Simulation summary

Crystal  Space group  Functional  Result
K3Sr2PaTe6  C2/m  r²SCAN+rVV10  band center ε_5s − E_VBM of occupied Te states -9.45 eV; number of 5p electrons per tellurium atom in filled states 4.9; band center ε_5p − E_VBM of occupied Te states -1.01 eV
Rb2USe3S  Immm, #71  r²SCAN+rVV10  band center ε_4p − E_VBM of occupied Se states -1.66 eV; number of 3p electrons per sulfur atom in filled states 4.4; band center ε_3p − E_VBM of occupied S states -2.55 eV
Ag3InTiS4  P-43m, #215  r²SCAN+rVV10  band center ε_3d − E_VBM of occupied Ti states -2.65 eV; number of 3p electrons per sulfur atom in filled states 4.8; band center ε_3p − E_VBM of occupied S states -3.14 eV
KLi2AcAs2  P-3m1, #164  r²SCAN+rVV10  band center ε_4s − E_VBM of occupied As states -9.21 eV; number of 4p electrons per arsenic atom in filled states 4.4; band center ε_4p − E_VBM of occupied As states -1.19 eV
Ba10Sn5Te14S6  Pm, #6  r²SCAN+rVV10  band center ε_5s − E_VBM of occupied Te states -9.96 eV; number of 5p electrons per tellurium atom in filled states 4.9; band center ε_5p − E_VBM of occupied Te states -1.27 eV; number of 3p electrons per sulfur atom in filled states 5.0; band center ε_3p − E_VBM of occupied S states -1.90 eV
PuBrCl3  Cmcm  r²SCAN+rVV10  band center ε_3p − E_VBM of occupied Cl states -2.30 eV
AgCd2AlS4  I-42m, #121  r²SCAN  band center ε_3p − E_VBM of occupied S states -2.54 eV
Ba2CdThS5  Cmc21, #36  r²SCAN+rVV10  band center ε_5f − E_VBM of occupied Th states -1.17 eV; number of 3p electrons per sulfur atom in filled states 5.0; band center ε_3p − E_VBM of occupied S states -1.46 eV
Li3CuNp2Se6  C2/m, #12  r²SCAN  band center ε_4p − E_VBM of occupied Se states -2.57 eV
Cu8GeSe6  Cc, #9  r²SCAN  band center ε_4p − E_VBM of occupied Se states -3.82 eV
La3MnGaSe7  P63, #173  r²SCAN+rVV10  band center ε_4s − E_VBM of occupied Ga states -7.33 eV; number of 4p electrons per gallium atom in filled states 1.8; number of 4p electrons per selenium atom in filled states 4.7; band center ε_4p − E_VBM of occupied Se states -2.26 eV
Tl5CoCl8  I-4m2, #119  r²SCAN+U+rVV10  band center ε_3p − E_VBM of occupied Cl states -2.17 eV
K2MnZr3S8  R3m, #160  r²SCAN+rVV10  band center ε_3p − E_VBM of occupied S states -2.85 eV
C10H24Ga2I6P2  P-1  r²SCAN+rVV10  band center ε_1s − E_VBM of occupied H states -5.21 eV; number of 5p electrons per iodine atom in filled states 5.3; band center ε_5p − E_VBM of occupied I states -1.03 eV
Ba3GeS5  Pnma  r²SCAN+rVV10  band center ε_3p − E_VBM of occupied S states -1.91 eV
K2Ag2NpTe4  C2/m, #12  r²SCAN+rVV10  band center ε_5f − E_VBM of occupied Np states -1.25 eV; number of 5s electrons per tellurium atom in filled states 1.7; band center ε_5s − E_VBM of occupied Te states -10.73 eV; number of 5p electrons per tellurium atom in filled states 4.7; band center ε_5p − E_VBM of occupied Te states -2.16 eV
Tl3IBr2  P-3m1  r²SCAN+rVV10  band center ε_4p − E_VBM of occupied Br states -2.16 eV
Bi34Ir3Br37  P1, #1  r²SCAN+rVV10  band center ε_4p − E_VBM of occupied Br states -2.99 eV
Cu2FeSiS4  Pmn21  r²SCAN  band center ε_3p − E_VBM of occupied S states -4.36 eV
MnSn2Te3  Pnma, #62  r²SCAN+rVV10  band center ε_5s − E_VBM of occupied Te states -11.42 eV; number of 5p electrons per tellurium atom in filled states 4.5; band center ε_5p − E_VBM of occupied Te states -2.82 eV
K3GaBi2  Ibam, #72  r²SCAN+rVV10  band center ε_6s − E_VBM of occupied Bi states -10.05 eV; number of 6p electrons per bismuth atom in filled states 4.1; band center ε_6p − E_VBM of occupied Bi states -1.14 eV
Cs2BaNp2S7  I4/mmm, #139  r²SCAN+rVV10  band center ε_5f − E_VBM of occupied Np states -1.26 eV; number of 3p electrons per sulfur atom in filled states 4.6; band center ε_3p − E_VBM of occupied S states -1.99 eV
La2Te3  Pnma, #62  r²SCAN+rVV10  band center ε_5p − E_VBM of occupied Te states -2.12 eV
Ga4GeSb2Te  I-42m, #121  r²SCAN+rVV10  band center ε_5s − E_VBM of occupied Te states -12.01 eV; number of 5p electrons per tellurium atom in filled states 4.1; band center ε_5p − E_VBM of occupied Te states -3.49 eV